DFT results

Ni3ZrGe2 in #194; HSE; electronic density of states near the Fermi level (within about 0.4 eV) 0.447 states/eV per atom
Sn2CuAu7Ag in #8; HSEsol; electronic density of states near the Fermi level (within about 0.4 eV) 0.261 states/eV per atom
Co3Ir3W2 in #38, Ir-site Pt (Pt_{Ir}) (site 1 of 2), on 1 of 12 sublattice sites; GGA-PBEsol; electronic density of states near the Fermi level (within about 0.4 eV) 0.733 states/eV per atom; spin polarization ratio near the Fermi energy -0.73 %; total magnetization of the cell 5.168 μ_B; max. atomic spin moment ms 0.693 μ_B
Ti4BaS8 in #166, neutral Ba self-interstitial (Ba_{i}), calculated in a cell of 26 atoms; r²SCAN; electronic density of states near the Fermi level (within about 0.4 eV) 0.586 states/eV per atom
Al4CuNi in #164; DFT-LDA; electronic density of states near the Fermi level (within about 0.4 eV) 0.392 states/eV per atom
Cu2GeTe3 in #43; HSE; electronic density of states near the Fermi level (within about 0.4 eV) 0.071 states/eV per atom
Rh2SrAs2 in #14, Sr-site La (La_{Sr}), on 1 of 8 sublattice sites; GGA-PBEsol; electronic density of states near the Fermi level (within about 0.4 eV) 0.470 states/eV per atom
Zn8MoTa3 in #156, neutral missing Zn atom (v_{Zn}) (site 4 of 4), calculated in a cell of 36 atoms; r2SCAN+SOC; electronic density of states near the Fermi level (within about 0.4 eV) 0.447 states/eV per atom